First-principles data

[r2SCAN shifted to the HSE06 gap] Ba(IO3)2·H2O (C2/c, No. 15): n (E ∥ b, λ = 589 nm) = 1.83, refractive index at 589 nm in a direction 24° from the a axis = 1.86, n (λ = 589 nm, E at 65° to c) = 1.96
[r2SCAN+rVV10 shifted to the HSE06 gap] MgCd5As2Cl6 (P-3m1, No. 164): n⊥c (λ = 589 nm) = 2.24, refractive index at 589 nm for light polarized along c = 2.31
[r2SCAN+rVV10 shifted to the HSE06 gap] Cs3KAg2H6 (P-3m1, No. 164): n⊥c (λ = 589 nm) = 1.88, refractive index at 589 nm for light polarized along c = 1.85
[r2SCAN shifted to the HSE06 gap] LiBaPO4 (P63): n⊥c (λ = 589 nm) = 1.64, refractive index at 589 nm for light polarized along c = 1.65
[r2SCAN+rVV10 shifted to the HSE06 gap] In2NpI4Br2 (C2/m, No. 12): n (λ = 589 nm, E at 39° to c) = 2.49, n (E ∥ b, λ = 589 nm) = 2.50, refractive index at 589 nm in a direction 50° from the a axis = 2.73
[r2SCAN+rVV10 shifted to the HSE06 gap] BiSe2 (C2/m): n (λ = 589 nm, E at 33° to c) = 4.12, refractive index at 589 nm in a direction 50° from the a axis = 4.38, n (E ∥ b, λ = 589 nm) = 4.59
[r2SCAN+U shifted to the HSE06 gap] ZnCrF6 (R-3, No. 148): n⊥c (λ = 589 nm) = 1.68, refractive index at 589 nm for light polarized along c = 1.69
[r2SCAN+U+rVV10 shifted to the HSE06 gap] V2Te2O7F2 (P-1, No. 2): refractive index n at 37° from [010] (λ = 589 nm) = 1.97, n (λ = 589 nm, E at 46° to c) = 2.05, n (λ = 589 nm, E at 54° to c) = 2.24
[r2SCAN shifted to the HSE06 gap] Cs3Rh2O4 (Cmcm, No. 63): a-axis refractive index at 589 nm = 2.07, n (E ∥ b, λ = 589 nm) = 2.01, refractive index at 589 nm for light polarized along c = 1.70
[r2SCAN shifted to the HSE06 gap] CaAc2H8 (Immm, No. 71): a-axis refractive index at 589 nm = 2.39, n (E ∥ b, λ = 589 nm) = 2.31, refractive index at 589 nm for light polarized along c = 2.34
[r2SCAN+rVV10 shifted to the HSE06 gap] Sr2CuO2Br2 (I4/mmm, No. 139): n⊥c (λ = 589 nm) = 2.21, refractive index at 589 nm for light polarized along c = 1.88
[r2SCAN shifted to the HSE06 gap] MgSc2S4 (Pnma): a-axis refractive index at 589 nm = 2.61, n (E ∥ b, λ = 589 nm) = 2.63, refractive index at 589 nm for light polarized along c = 2.58
[r2SCAN shifted to the HSE06 gap with spin–orbit coupling] RbTlCaCl4 (I4mm, No. 107): n⊥c (λ = 589 nm) = 1.75, refractive index at 589 nm for light polarized along c = 1.79
[r2SCAN+U shifted to the HSE06 gap] MgTi2O4 (I41/a, No. 88): n⊥c (λ = 589 nm) = 2.25, refractive index at 589 nm for light polarized along c = 2.33
[r2SCAN shifted to the HSE06 gap] MgAlO(AsO4) (C2/c): refractive index at 589 nm for light polarized almost perpendicular to the bc plane = 1.69, n (λ = 589 nm, E at 5° to c) = 1.74, n (E ∥ b, λ = 589 nm) = 1.75
[r2SCAN shifted to the HSE06 gap] CuZnW2O8 (P1, No. 1): n (λ = 589 nm, E at 26° to c) = 2.10, refractive index n at 32° from [010] (λ = 589 nm) = 2.26, refractive index at 589 nm in a direction 29° from the a axis = 2.30